Within RPBE//r2SCAN+rVV10, a neutral B atom on Ge's site in hydrogen-terminated Ge(111) surface (1.25 nm² cell) (remark: r2SCAN+rVV10 missed its lab check) is found to have a segregation energy from the eighth atomic layer to the top atomic layer (negative if favourable) of -0.46 eV, a segregation energy from the eighth atomic layer to the second atomic layer (negative if favourable) of -0.14 eV, a segregation energy from the eighth atomic layer to the third atomic layer (negative if favourable) of -0.07 eV, a segregation energy from the eighth atomic layer to the fourth atomic layer (negative if favourable) of -0.01 eV and a segregation energy from the eighth atomic layer to the top atomic layer, with that site's H gone to the gas as ½ H2 (negative if favourable) of 0.60 eV. Within RPBE//r2SCAN+rVV10, a neutral As atom on Ge's site in hydrogen-terminated Ge(111) surface (1.25 nm² cell) (remark: r2SCAN+rVV10 missed its lab check) is found to have a segregation energy from the eighth atomic layer to the top atomic layer (negative if favourable) of 0.22 eV, a segregation energy from the eighth atomic layer to the second atomic layer (negative if favourable) of 0.13 eV, a segregation energy from the eighth atomic layer to the third atomic layer (negative if favourable) of 0.07 eV, a segregation energy from the eighth atomic layer to the fourth atomic layer (negative if favourable) of 0.04 eV and a segregation energy from the eighth atomic layer to the top atomic layer, with that site's H gone to the gas as ½ H2 (negative if favourable) of -1.08 eV. A neutral Sb atom on As's site in clean GaAs(001)-c(4×4)α (1.28 nm² cell) was studied in HSE06-D3(BJ)//r2SCAN+rVV10 (remark: r2SCAN+rVV10 missed its lab check), where its segregation energy from the eighth atomic layer to the top atomic layer (negative if favourable) equals -0.65 eV, its segregation energy from the eighth atomic layer to the second atomic layer (a fourfold site) (negative if favourable) equals -0.07 eV, its segregation energy from the eighth atomic layer to the second atomic layer (a fourfold site next to two anions) (negative if favourable) equals -0.40 eV, its segregation energy from the eighth atomic layer to the second atomic layer (a threefold site) (negative if favourable) equals -0.32 eV, its segregation energy from the eighth atomic layer to the second atomic layer (a threefold site next to one anion) (negative if favourable) equals -0.47 eV and its segregation energy from the eighth atomic layer to the fourth atomic layer (negative if favourable) equals -0.12 eV. A neutral Si atom on Ge's site in hydrogen-terminated Ge(111) surface (1.25 nm² cell) was studied in HSE06-D3(BJ)//r2SCAN+rVV10 (remark: r2SCAN+rVV10 missed its lab check), where its segregation energy from the eighth atomic layer to the top atomic layer (negative if favourable) equals -0.15 eV, its segregation energy from the eighth atomic layer to the second atomic layer (negative if favourable) equals -0.02 eV, its segregation energy from the eighth atomic layer to the third atomic layer (negative if favourable) equals -0.01 eV and its segregation energy from the eighth atomic layer to the fourth atomic layer (negative if favourable) equals 0.00 eV. A neutral Sb atom on Si's site in hydrogen-terminated Si(111) surface (1.15 nm² cell) was studied in rev-vdW-DF2//r2SCAN+rVV10 (remark: r2SCAN+rVV10 missed its lab check), where its segregation energy from the eighth atomic layer to the top atomic layer (negative if favourable) equals 0.44 eV, its segregation energy from the eighth atomic layer to the second atomic layer (negative if favourable) equals 0.11 eV, its segregation energy from the eighth atomic layer to the third atomic layer (negative if favourable) equals 0.03 eV, its segregation energy from the eighth atomic layer to the fourth atomic layer (negative if favourable) equals 0.02 eV and its segregation energy from the eighth atomic layer to the top atomic layer, with that site's H gone to the gas as ½ H2 (negative if favourable) equals -0.99 eV.